Calculated properties

compound  theory  remark  harmonic free energy of adsorption at 10 Pa (200 °C) [eV]  harmonic free energy of adsorption at 10 Pa (300 °C) [eV]  harmonic free energy of adsorption at 10 Pa (400 °C) [eV]
CH3 adsorbed on Si-terminated TiSi(210) (axes b < c < a)  r2SCAN+rVV10//rev-vdW-DF2  the same calculation in rev-vdW-DF2 missed its lab check on binding energies  -0.64  -0.39  -0.14